First-principles data

Q: What does r2SCAN+rVV10//rev-vdW-DF2 give for Ru(chd)(CO)3 adsorbed on Ru(0001) precovered with 3.8 NH per nm² (1.59 nm² cell, chd: 1,3-cyclohexadiene) (remark: the same calculation in rev-vdW-DF2 missed its lab check on clean surfaces)?
A: The adsorption energy (negative values indicate binding) is -3.79 eV and the ΔΔE_ads vs. clean surface (positive = weaker binding) is 0.60 eV.